DFT results

Task: estimate the r2SCAN and HSE06 result for monoclinic Ba$_{2}$Cu$_{2}$S$_{5}$U (C2/m).
Answer: low-frequency dielectric constant 13.4